AgBS2 (#15) | HSE06+D3 | V/N 19.7 Å^3/atom
Cd3STe2 (#44), under biaxial strain of -2% in the (001) plane | r2SCAN (remark: without LO-TO splitting) | highest optical phonon frequency at Γ 263 cm^-1
AuCd (#166) | r2SCAN | electronic density of states near the Fermi level (within about 0.2 eV) 0.304 states/eV per atom | VRH shear modulus G 13.91 GPa | Young's modulus (Voigt–Reuss–Hill average) 39.88 GPa | C11 106.3 GPa | C12 84.65 GPa | C13 95.84 GPa
LiTiTe2 (#164) | r2SCAN | V/N 23.9 Å^3/atom
Ta5V (#65), under biaxial strain of +0.75% in the (010) plane | r2SCAN+SOC | electronic density of states near the Fermi level (within about 0.2 eV) 1.404 states/eV per atom
In2GaAlSb4 (#82) | PET-OMat-S+D3(BJ) (machine-learned potential) | V/N 31.8 Å^3/atom
CdZn3Te2S2 (#38) | PET-MAD-S 1.6 (machine-learned potential) | VRH shear modulus G 23.55 GPa | Young's modulus (Voigt–Reuss–Hill average) 61.72 GPa | largest normal-mode wavenumber at the simulation cell's Brillouin-zone center 277.7 cm^-1 | enthalpy of mixing ΔH_mix from the Amm2 end members CdZn3S4 and CdZn3Te4 54.26 meV atom⁻¹ | ν_VRH 0.311 | longitudinal sound velocity vl (polycrystalline) 4.079 km s⁻¹
TiNb4CN4 (#156) | MACE-MPA-0 (machine-learned potential) | ΔEf -0.95 eV/atom
Cs2BiOF5 (#107) | r2SCAN+D3(BJ)-ATM (remark: without LO-TO splitting) | highest optical phonon frequency at Γ 688 cm^-1
Pb2ZnS3 (#63) | HSE06 | V/N 23.8 Å^3/atom
calcium disulfide (CaS2) (#71) | PBEsol | V/N 22.5 Å^3/atom
Y3Sb2Te (P-3m1) | PBEsol | electronic density of states near the Fermi level (within about 0.2 eV) 0.300 states/eV per atom | VRH shear modulus G 38.18 GPa | Young's modulus (Voigt–Reuss–Hill average) 95.89 GPa | C11 114.4 GPa | C12 33.48 GPa | C13 49.52 GPa
Ti3GaC2 (P63/mmc) | HSE06 | ΔEf -0.98 eV/atom
RhPd2In3 (#123) | rVV10 | ΔEf -0.40 eV/atom
Sc3AlN4 (C2/m) | PBEsol | theoretical direct band gap 1.280 eV
Ca4N2ClI (#187), -2% axial strain in the [11-20] direction | PBEsol | E_strain 2.975 meV atom⁻¹ | σ (uniaxial, tension positive) -2.390 GPa
ordered Cd0.5Mg0.5Se (#26) | r2SCAN+SOC | V/N 27.5 Å^3/atom
CsRbCaClI3 (Imm2) | r2SCAN-L | theoretical band gap 4.44 eV
CdHgS2 (Pmc21) | PBEsol | V/N 25.0 Å^3/atom
BaSe2Te (Cc) | PBEsol | VRH shear modulus G 10.14 GPa | Young's modulus (Voigt–Reuss–Hill average) 25.61 GPa | ν_VRH 0.262 | longitudinal sound velocity vl (polycrystalline) 2.510 km s⁻¹ | aggregate shear-wave velocity VS 1.425 km s⁻¹
Pb5SnTe6 (C2/m), +1.5% biaxial strain in the (100) plane | PBEsol (remark: without LO-TO splitting) | highest optical phonon frequency at Γ 105 cm^-1
Ba2ScO3F (#129) | r2SCAN | V/N 16.7 Å^3/atom
HfZr2N (#5), -1% axial strain in the [100] direction | r2SCAN | lattice constant a 5.553 angstrom | lattice constant b 9.832 angstrom | cell parameter along the c axis 5.254 angstrom | ρ_calc 8.682 g/cm^3 | average nearest-neighbor distance 2.245 angstrom | shortest Hf–neighbor distance in the first coordination shell 2.227 angstrom
Y5InN6 (#10) | HSE06 | theoretical direct band gap 1.620 eV
Ba2PbSnO6 (C2/m) | mBJ | me* 0.28 m0
Be2Mg2STe3 (#115) | PBEsol+D3 | me* 0.31 m0
AgInCl4 (#82), pressurized to 3 GPa | HISS+SOC | theoretical direct band gap 4.535 eV
YRuGa (#189) | r2SCAN | V/N 18.5 Å^3/atom
BaTi2N3 (#71) | r2SCAN+SOC | ΔEf -1.57 eV/atom
ordered Mg0.75Cd0.25O (#47) | LDA | ΔEf -2.73 eV/atom
TiPd2O6 (#162) | r2SCAN+rVV10 | V/N 10.3 Å^3/atom
PtNO2F6 (#65), pressurized to 1 GPa | r2SCAN+D3(BJ) | V/N 12.2 Å^3/atom